PBEsol ΔSCF on r²SCAN geometries gives W on In's site next to interstitial F in InGaZnO4 (P2/m) (Ga and Zn ordered in rows, charge +2, on the In site with 6 O at 2.17 to 2.23 Å, atom: W with 6 O at 1.75 to 2.09 Å, part of the defect) (remark: such values missed their lab check, which had only other elements; less sure, as charge may have moved towards the hole) a ΔEB(W 4f) relative to W_Ga (q = +3) of -0.74 eV.

HSE06 ΔSCF on r²SCAN geometries predicts that a complex of H in an interstitial position and H in an interstitial position in 2H-WSe2 (2H polytype, at the measured lattice, charge 0, atom: W with 6 Se at 2.50 to 2.53 Å, 4.9 Å from the defect) (remark: such values missed their lab check, which had only other elements) has a W 4f BE shift vs. pristine crystal of -0.03 eV.

LAK ΔSCF on r²SCAN geometries gives a W atom (bonded to 1 H at 1.97 Å, 2 O at 2.00 to 2.60 Å and 6 W at 2.68 to 3.29 Å; bonded to the added H; in the electrode's outer plane that the polarization points towards) at H on O's site (1.1 Å outside the electrode's outer plane that the polarization points towards) in a stack of orthorhombic Hf0.5Zr0.5O2 between W(001) electrodes with 6.0 more O per nm² (remark: atoms' shifts narrowly missed their lab check; one small model of the interface; the stack has a lower, rebuilt form; includes a wider rearrangement of the stack) a W 4f core-level shift (CLS) referenced to the same atom in the defect-free cell of 0.04 eV.

HSE06 ΔSCF on HSE06+D3(BJ) geometries gives a W atom (bonded to 6 Se at 2.52 Å; 3.2 Å into the monolayer WSe2 from the interface) in a stack of h-BN on monolayer WSe2 (remark: atoms' shifts narrowly missed their lab check; one small model of the interface) a core-level W 4f binding-energy shift (relative to the mean line inside the monolayer WSe2) of 0.00 eV.

HSE06 ΔSCF on r²SCAN geometries predicts that N on S's site next to N on S's site in 2H-WS2 (P63/mmc) (2H polytype, at the measured lattice, charge 0, atom: W with 2 N at 2.01 Å and 4 S at 2.42 to 2.45 Å, 2.0 Å from the defect) (remark: such values missed their lab check, which had only other elements) has a W 4f BE shift vs. pristine crystal of 0.19 eV.

PBEsol ΔSCF on r²SCAN geometries predicts that a W atom (bonded to 13 W at 2.71 to 3.23 Å and 1 Al at 2.73 Å; bonded to the added Al; 2.2 Å into the electrode from the electrode's outer plane) at Al on W's site (in the electrode's outer plane) in a stack of metal-insulator-metal stack (amorphous Al2O3, W(110) electrodes, O excess of 6.2 atoms/nm²) (remark: atoms' shifts narrowly missed their lab check; one small model of the interface; the stack has a lower, rebuilt form; includes a wider rearrangement of the stack) has a W 4f core-level shift (CLS) referenced to the same atom in the defect-free cell of -0.16 eV, an initial-state contribution to the W 4f core-level shift relative to the same atom without the defect of -0.13 eV and a final-state component of the W 4f CLS vs. the same atom in the defect-free cell of -0.03 eV.